First-principles data

Formula & Space group & System & Theory & Remark & Result \\
\hline
K3Ge & P1 & - & r2SCAN & - & atomic volume 58.4 Å^3/atom \\
LuGeAsTe$_{4}$ & Pnma & - & r2SCAN & - & atomic volume 31.9 Å^3/atom \\
(C2H6)(CH4)(HCl)2(PBrF2) & P1 & (210) surface & r²SCAN+rVV10 & perhaps lowered by a distortion & surface energy γ 0.07 J m⁻² \\
Cu$_{2}$GaBS$_{4}$ (110) surface & Pna2$_{1}$ & - & r2SCAN & - & valence band maximum below the vacuum level 5.22 eV \\
ordered Zr$_{0.75}$Ti$_{0.25}$N & I4/mmm & - & r2SCAN & - & net magnetic moment μ 0.00 μB/atom \\
Bi3Po2Te2 & R-3m & - & r²SCAN+rVV10 & - & atomic volume 35.6 Å^3/atom \\
YAgSe$_{2}$ & P3m1 & - & r2SCAN & - & ΔE$_{f}$ -1.42 eV atom⁻¹ \\
ordered AgIn$_{0.5}$Ga$_{0.5}$O$_{2}$ & P$\bar{3}$m1 & - & r2SCAN & - & G 35 GPa; modulus of elasticity in tension 98 GPa \\
CaLaWO4F3 & Cc & - & PBEsol & - & net magnetic moment μ 0.00 μB/atom \\
Cu$_{6}$Ge$_{2}$HI$_{6}$Br & P3m1 & - & HSE06+D3 & - & ΔE$_{f}$ -0.20 eV atom⁻¹ \\
Rb$_{4}$Sr$_{28}$Sn$_{11}$Bi$_{28}$ & P23 & - & r²SCAN+rVV10 & - & G 12 GPa; modulus of elasticity in tension 31 GPa \\
Zr2Si & I4/mcm & spin-orbit: if heavy & r2SCAN & - & ρ$_{ph}$(300 K) along the best-conducting direction (r2SCAN, SOC-corrected where applicable) 12.04 uOhm cm; ρ$_{max}$/ρ$_{min}$ over directions (r2SCAN, SOC-corrected where applicable) 2.61; r2SCAN Ziman electron-phonon resistivity at 77 K, SOC-corrected where applicable 2.44 uOhm cm; temperature coefficient of the phonon-limited resistivity at room temperature (r2SCAN, with any spin-orbit correction) 0.380 % per K; Drude relaxation time at room temperature (r2SCAN, with any spin-orbit correction) 19.0 fs; unscreened free-carrier plasma energy (r2SCAN meta-GGA, any SOC correction included) 3.54 eV \\
KY2S3 & P-3m1 & - & r2SCAN & - & reflectance difference between polarizations at 633 nm 41 points; mean imaginary relative permittivity ε″ due to interband transitions in the 800–2500 nm range 1.1; mean absorption cross section per unit volume of a small sphere in water at wavelengths from 700 to 1350 nm 19.9 μm² per μm³; mean absorption cross section per unit volume of a small sphere in water at wavelengths from 400 to 700 nm 11.8 μm² per μm³ \\
Ca$_{3}$MgB$_{8}$O$_{16}$ & P2$_{1}$ & - & r2SCAN & - & atomic volume 8.7 Å^3/atom \\
Cu2HgSiTe4 & I-42m & temperature: 300 & r²SCAN+rVV10 & - & κ$_{L}$ along the highest-κ direction at room temperature (r2SCAN, BTE) 2.85 W/mK; directionally averaged lattice thermal conductivity κ$_{l}$ at room temperature for a monoisotopic composition (Peierls–Boltzmann equation, r2SCAN) 2.64 W/mK; four-phonon (4ph) share of scattering among the phonons responsible for heat transport at room temperature from the Peierls–Boltzmann equation in r2SCAN 22.4 %; κ-weighted median phonon MFP (r2SCAN, BTE, 300 K) 85.0 nm; lattice thermal conductivity along the a axis at room temperature from the Boltzmann transport equation with r2SCAN 2.85 W/mK; b-axis κ$_{l}$ at room temperature obtained by solving the BTE with the r²SCAN functional 2.85 W/mK \\
ordered Na$_{1.5}$Li$_{1.5}$FeF$_{6}$ & Ia$\bar{3}$d & - & r2SCAN & - & G 25 GPa; modulus of elasticity in tension 64 GPa \\
Nb$_{2}$NiSe$_{6}$ & P$\bar{3}$m1 & - & r²SCAN+rVV10 & the magnetic order is undecided & maximum atomic magnetic moment μ$_{max}$ 0.46 μ_B; magnetic polarization J 0.00 T; magnitude of the spin polarization at the Fermi level 0.00 %; energy by which FM order is favored over the best competing order -1 meV per magnetic atom \\
Zn3As2Se6 & I-43m & - & r2SCAN & - & ΔE$_{f}$ -0.51 eV atom⁻¹ \\
Cu$_{6}$Cr$_{3}$RhMo$_{4}$O$_{24}$ & R$\bar{3}$ & - & r2SCAN & - & maximum atomic magnetic moment μ$_{max}$ 2.20 μ_B; magnetic polarization J 0.09 T; energy by which FM order is favored over the best competing order 25 meV per magnetic atom \\
(H$_{3}$O)$_{2}$TeCl$_{6}$ & R$\bar{3}$ & - & HSE06 with spin-orbit coupling where it matters, averaged at 300 K, over all directions & - & direction-averaged hole mass from HSE06 3.61 m₀ \\
Ga$_{3}$GeSbAs$_{2}$ (172) surface & Imm2 & - & r²SCAN+rVV10 & - & surface energy γ 0.83 J m⁻² \\
MgTi3N4 & Pm-3m & - & r²SCAN, from the Fermi surface & - & average Drude plasma frequency 5.61 eV \\
DyFeB4 & P4/mmm & - & r2SCAN & 4f moments left out & maximum atomic magnetic moment μ$_{max}$ 1.23 μ_B; magnetic polarization J 0.00 T; magnitude of the spin polarization at the Fermi level 0.00 %; energy by which FM order is favored over the best competing order -71 meV per magnetic atom \\
PrY$_{4}$PtAu$_{4}$Ga$_{30}$ & P4/m & - & r2SCAN & - & ΔE$_{f}$ -0.39 eV atom⁻¹ \\
Pb3SnGe4Te8 & R3m & - & r²SCAN+rVV10 & - & ΔE$_{f}$ -0.21 eV atom⁻¹ \\
Ca2TiO4 & I4/mmm & - & B3LYP & - & ΔE$_{f}$ -3.35 eV atom⁻¹ \\
Sc$_{2}$InN & P6$_{3}$/mmc & - & r2SCAN & - & r2SCAN resistivity of a square wire of width 8 nm at room temperature 25.0 uOhm cm \\
Cu$_{2}$ZnSiSe$_{2}$S$_{2}$ & C2 & - & r2SCAN & - & incompressibility 80 GPa \\
ordered CuIn$_{1.5}$Al$_{0.5}$ & P4/mmm & - & r2SCAN & - & ΔE$_{f}$ -0.01 eV atom⁻¹ \\
Sr$_{3}$Pd & Pnma & - & r2SCAN & - & atomic volume 39.4 Å^3/atom \\
rock salt chromium(I) hydride & - & spin-restricted & r2SCAN & - & atomic volume 6.6 Å^3/atom \\
Tm$_{2}$CdO$_{2}$Cl$_{4}$ & P$\bar{3}$m1 & - & Boltzmann equation in r²SCAN+D4 & - & wave-like tunneling fraction of the lattice thermal conductivity at room temperature from the Boltzmann transport equation with r2SCAN 2.00 %; directionally averaged lattice thermal conductivity κ$_{L}$ at room temperature from the r2SCAN phonon BTE 7.18 W/mK; mean fractional phonon linewidth ⟨Γ/ω⟩ at room temperature from vdW-corrected r²SCAN 2.1 %; 300 K lattice thermal conductivity (LTC) in the lowest-κ direction from r2SCAN Boltzmann transport calculations 0.46 W/mK; κ$_{lat}$ anisotropy (most conductive over least conductive direction) at room temperature in r2SCAN with a dispersion correction 23.2 \\